Computed values

Compound, Space group, Functional, Result
La6MgCu, "I4/mmm, no. 139", r2SCAN meta-GGA, ⟨q_Bader⟩(La) 0.31 e; ⟨q_Bader⟩(Mg) -0.46 e; ⟨q_Bader⟩(Cu) -1.41 e
NiPdSe2, "P-1, no. 2", HSE06 hybrid DFT, computed energy gap 0.6 eV